Computed values

| Compound | Space group | Theory | Computed E_gap [eV] |
|---|---|---|---|
| La4N3 | Pm-3m | SCAN+rVV10 | 0.00 |